Q: What does DFT (LDA) give for Sc3Zr3CoBi2 in P-62m?
A: The magnetization M is 0.00 Bohr magnetons per atom.

Q: What does DFT (r2SCAN) give for Mn4WN5 in P21?
A: The magnetization M is 0.10 Bohr magnetons per atom.

Q: What does r²SCAN+rVV10 give for Cs2ThBr6 in Fm-3m?
A: The magnetization M is 0.00 Bohr magnetons per atom.

Q: What does r²SCAN+rVV10 give for AgSnSe2 in R-3m?
A: The magnetization M is 0.00 Bohr magnetons per atom.

Q: What does DFT (r2SCAN) give for Rb2HgSe2 in Ibam?
A: The magnetization M is 0.00 Bohr magnetons per atom.

Task: estimate the DFT (r2SCAN) result for SrCo2ThO6 in P1.
Answer: magnetization M 0.40 Bohr magnetons per atom

Task: estimate the DFT (r2SCAN) result for MgSn2F6 in Pmn21.
Answer: magnetization M 0.00 Bohr magnetons per atom

Q: What does DFT (r2SCAN) give for LaCu2BS4 in Ama2?
A: The magnetization M is 0.00 Bohr magnetons per atom.

Q: What does DFT (r2SCAN) give for BaCrO3 in I4/mcm?
A: The magnetization M is 0.00 Bohr magnetons per atom.

Q: What does DFT (r2SCAN) give for CrWF6 in Fm-3m?
A: The magnetization M is 0.00 Bohr magnetons per atom.

Task: estimate the DFT (r2SCAN) result for CsAgClF2 in I4/mcm.
Answer: magnetization M 0.00 Bohr magnetons per atom

Task: estimate the DFT-PBE result for Na2Li2Ba in I4/mmm.
Answer: magnetization M 0.00 Bohr magnetons per atom

Task: estimate the DFT (r2SCAN) result for Zr2BeC2 in P63/mmc.
Answer: magnetization M 0.00 Bohr magnetons per atom

Q: What does r²SCAN+U give for CrSb3O6 in R3m?
A: The magnetization M is 0.00 Bohr magnetons per atom.

Q: What does DFT (r2SCAN) give for CaAu2GaAs in I4mm?
A: The magnetization M is 0.00 Bohr magnetons per atom.

Task: estimate the DFT (r2SCAN) result for Sn2P2Se6 in P21/c.
Answer: magnetization M 0.00 Bohr magnetons per atom

Q: What does DFT (r2SCAN) give for BaZrB2O6 in C2?
A: The magnetization M is 0.00 Bohr magnetons per atom.

Q: What does DFT (r2SCAN) give for Rb3Fe4(PO4)4 in P1 (remark: the magnetic order is undecided)?
A: The magnetization M is 0.01 Bohr magnetons per atom.

Task: estimate the DFT (r2SCAN) result for CsThI2Cl3 in Imma.
Answer: magnetization M 0.00 Bohr magnetons per atom

Q: What does DFT (r2SCAN) give for LuHgSn in P-62m?
A: The magnetization M is 0.00 Bohr magnetons per atom.

Task: estimate the DFT-PBE result for NaMnSb in P4/nmm.
Answer: magnetization M 0.00 Bohr magnetons per atom

Q: What does DFT-PBE give for NiB in P213?
A: The magnetization M is 0.00 Bohr magnetons per atom.

Task: estimate the DFT (r2SCAN) result for Os2TiGa in Fm-3m.
Answer: magnetization M 0.00 Bohr magnetons per atom

Task: estimate the DFT-PBE result for Sc3CoAl3Si2 in P-62m.
Answer: magnetization M 0.00 Bohr magnetons per atom